Calculated properties

SevenNet-l3i5 (machine-learned potential) run on SrScAg2Ga2 (P-3m1) finished: softest optical mode frequency at q = 0 (negative if unstable) = 63.58 cm⁻¹
SevenNet-l3i5 (machine-learned potential) run on Ni2CuAl5 (Imm2) finished: softest optical mode frequency at q = 0 (negative if unstable) = 73.02 cm⁻¹
SevenNet-l3i5 (machine-learned potential) run on Ti2Ni7 (C2/m) finished: softest optical mode frequency at q = 0 (negative if unstable) = 35.83 cm⁻¹
PET-OMat-S (machine-learned potential) run on Sr2IrPtSi2 (P-4m2, tetragonal) finished: softest optical mode frequency at q = 0 (negative if unstable) = 84.59 cm⁻¹
PET-MAD-S 1.6+D3(BJ) (machine-learned potential) run on Hg3Zn3Se4Te2 (Cm) finished: softest optical mode frequency at q = 0 (negative if unstable) = 18.56 cm⁻¹
HSE12s run on Au2AlGaO4 (R-3m) finished: softest optical mode frequency at q = 0 (negative if unstable) = 59.38 cm⁻¹
SevenNet-0 (machine-learned potential) run on Li2UTe3 (C2/m) finished: softest optical mode frequency at q = 0 (negative if unstable) = 41.78 cm⁻¹
DFT (PBEsol) run on TaSiC2 (P-4m2, tetragonal) finished: softest optical mode frequency at q = 0 (negative if unstable) = 186.1 cm⁻¹
DFT (PBEsol) run on SrZrIrAl (F-43m, cubic) finished: softest optical mode frequency at q = 0 (negative if unstable) = 113.0 cm⁻¹, extraordinary minus ordinary refractive index = 0.000
SevenNet-l3i5 (machine-learned potential) run on Ag8Cu (P-3m1, trigonal) finished: softest optical mode frequency at q = 0 (negative if unstable) = 22.12 cm⁻¹
PET-MAD-S 1.6 (machine-learned potential) run on ScAl6GaP8 (P3m1, trigonal) finished: softest optical mode frequency at q = 0 (negative if unstable) = 15.15 cm⁻¹
MACE-MPA-0 (machine-learned potential) run on Sc4O (Cmce, orthorhombic) finished: softest optical mode frequency at q = 0 (negative if unstable) = 107.1 cm⁻¹